Calculated properties

| Compound | Space group | System | Theory | Remark | Result |
|---|---|---|---|---|---|
| TaCrC | P3m1, No. 156 | +1.5% biaxial strain in the (11-20) plane | r²SCAN+SOC | - | electronic density of states near the Fermi level (within about 0.2 eV) 0.448 states/eV per atom; Fermi-surface average of v<sub>F</sub> 3.906 10⁵ m/s |
| Au<sub>6</sub>As<sub>2</sub>O<sub>6</sub>SeS | R3, No. 146 | on the lattice of Ag6As2O6SeS | MACE-MPA-0 (machine-learned potential) | without LO-TO splitting | highest-frequency Γ mode without LO–TO splitting 898 cm⁻¹ |